Crystal & Symmetry & Case & Theory & Remark & Formation energy [eV per atom] \\
\hline
TiPt2SSe5 & #156 & - & LDA & doubtful: it includes the strain energy of another functional's geometry & -0.64 \\
Zr3Se4Te2 & C2/m & - & OFR2 & doubtful: it includes the strain energy of another functional's geometry & -1.30 \\
IrC6N6H3 & P-31m & - & HSE06 & - & 0.20 \\
Ca2Ag & #189 & - & HSE06 & doubtful: it includes the strain energy of another functional's geometry & -0.20 \\
Mg4Pd3Zn & #166 & - & r2SCAN & - & -0.57 \\
In2Au2Sn3 & #139 & - & r2SCAN & doubtful: it includes the strain energy of another functional's geometry & 0.05 \\
Ni3Ag6In2 & #12 & - & MACE-MPA-0 (machine-learned potential) & - & 0.09 \\
Cd2Sn5S7 & #160 & - & HSE06 & doubtful: it includes the strain energy of another functional's geometry & -0.32 \\
Ti4CoGa3 & #25 & - & PET-OMat-S (machine-learned potential) & - & -0.41 \\
MoSn3Se8 & #156 & - & MS1 & doubtful: it includes the strain energy of another functional's geometry & -0.26 \\
MnIr3Al2 & #123 & - & N12 & not the ground state; doubtful: it includes the strain energy of another functional's geometry & -0.66 \\
Ba2PbS3 & #164 & P3m1 ordered phase, 17% dissimilar pairs & HSE06 & - & -1.70 \\